Relaxed structures from a DFT study of the reaction CO* → C* + O* on Ir(111) precovered with 3.9 CO per nm²

They can include metastable forms and reference structures, such as a clean host or a free molecule. Learned potentials proposed many of the starting structures, and made any amorphous part.

A slab (C4Ir96O4), relaxed in rev-vdW-DF2 with the first 64 atoms held:
104
Lattice="10.9144 0 0 -5.4572 9.4522 0 0 0 27.5" pbc="T T F"
Ir 1.364 0.788 6
Ir 4.093 0.788 6
Ir 6.822 0.788 6
Ir 9.55 0.788 6
Ir 0 3.151 6
Ir 2.729 3.151 6
Ir 5.457 3.151 6
Ir 8.186 3.151 6
Ir -1.364 5.514 6
Ir 1.364 5.514 6
Ir 4.093 5.514 6
Ir 6.822 5.514 6
Ir -2.729 7.877 6
Ir 0 7.877 6
Ir 2.729 7.877 6
Ir 5.457 7.877 6
Ir 0 0 8.228
Ir 2.729 0 8.228
Ir 5.457 0 8.228
Ir 8.186 0 8.228
Ir -1.364 2.363 8.228
Ir 1.364 2.363 8.228
Ir 4.093 2.363 8.228
Ir 6.822 2.363 8.228
Ir -2.729 4.726 8.228
Ir 0 4.726 8.228
Ir 2.729 4.726 8.228
Ir 5.457 4.726 8.228
Ir -4.093 7.089 8.228
Ir -1.364 7.089 8.228
Ir 1.364 7.089 8.228
Ir 4.093 7.089 8.228
Ir 0 1.575 10.456
Ir 2.729 1.575 10.456
Ir 5.457 1.575 10.456
Ir 8.186 1.575 10.456
Ir -1.364 3.938 10.456
Ir 1.364 3.938 10.456
Ir 4.093 3.938 10.456
Ir 6.822 3.938 10.456
Ir -2.729 6.301 10.456
Ir 0 6.301 10.456
Ir 2.729 6.301 10.456
Ir 5.457 6.301 10.456
Ir -4.093 8.665 10.456
Ir -1.364 8.665 10.456
Ir 1.364 8.665 10.456
Ir 4.093 8.665 10.456
Ir 1.364 0.788 12.684
Ir 4.093 0.788 12.684
Ir 6.822 0.788 12.684
Ir 9.55 0.788 12.684
Ir 0 3.151 12.684
Ir 2.729 3.151 12.684
Ir 5.457 3.151 12.684
Ir 8.186 3.151 12.684
Ir -1.364 5.514 12.684
Ir 1.364 5.514 12.684
Ir 4.093 5.514 12.684
Ir 6.822 5.514 12.684
Ir -2.729 7.877 12.684
Ir 0 7.877 12.684
Ir 2.729 7.877 12.684
Ir 5.457 7.877 12.684
Ir 5.461 0.002 14.899
Ir 8.198 0.006 14.906
Ir 9.542 2.347 14.906
Ir 1.374 2.362 14.895
Ir 4.098 2.371 14.906
Ir 6.833 2.358 14.905
Ir 0.015 4.721 14.892
Ir 2.749 4.735 14.933
Ir 5.445 4.719 14.914
Ir 8.18 4.721 14.892
Ir -1.363 7.09 14.887
Ir 1.382 7.085 14.9
Ir 4.09 7.077 14.911
Ir 6.815 7.096 14.909
Ir -2.74 9.445 14.906
Ir 5.463 9.44 14.905
Ir 5.461 1.541 17.06
Ir 0.024 1.586 17.067
Ir 2.731 1.57 17.062
Ir -1.346 3.949 17.061
Ir 1.342 3.922 17.067
Ir 6.855 3.955 17.067
Ir -2.7 6.281 17.066
Ir -0.018 6.294 17.07
Ir 5.486 6.295 17.067
Ir -1.338 8.651 17.066
Ir 1.35 8.67 17.055
Ir 4.108 8.661 17.06
Ir 8.197 1.575 17.313
Ir 4.121 3.906 17.3
Ir 2.72 6.321 17.297
Ir -4.075 8.66 17.312
C 4.218 3.752 19.137
C 2.648 6.477 19.135
C 8.2 1.565 19.157
C -4.083 8.654 19.156
O 8.204 1.557 20.313
O 4.279 3.653 20.287
O 2.603 6.576 20.286
O -4.088 8.649 20.311
